Calculations on Ca2CuLaSr in #123 with r2SCAN meta-GGA yield a principal EFG component V_zz at the Sr site of 1.40 ×10²¹ V/m², an electric field gradient asymmetry η at the strontium nucleus of 0.00, a magnitude of e²qQ/h at the Sr site of 10.3 MHz, a highest Sr NQR frequency of 1.72 MHz, a principal EFG component V_zz at the Ca site of -4.34 ×10²¹ V/m² and an electric field gradient asymmetry η at the calcium nucleus of 0.09.
With r2SCAN+U+rVV10, we obtain for Cl2I4MoTl2 in #2 a principal EFG component V_zz at the Cl site of 9.83 ×10²¹ V/m², an electric field gradient asymmetry η at the chlorine nucleus of 0.07, a magnitude of e²qQ/h at the Cl site of 19.4 MHz and a highest Cl NQR frequency of 9.72 MHz.
With r2SCAN+rVV10, we obtain for Tl3Sc3ZrTe8 in R-3m a principal EFG component V_zz at the Zr site of -1.80 ×10²¹ V/m², an electric field gradient asymmetry η at the zirconium nucleus of 0.00, a magnitude of e²qQ/h at the Zr site of 7.67 MHz and a highest Zr NQR frequency of 2.30 MHz.
With r2SCAN meta-GGA, we obtain for BaZn12 in #139 a principal EFG component V_zz at the Ba site of 5.34 ×10²¹ V/m², an electric field gradient asymmetry η at the barium nucleus of 0.00, a magnitude of e²qQ/h at the Ba site of 30.5 MHz and a highest Ba NQR frequency of 15.2 MHz.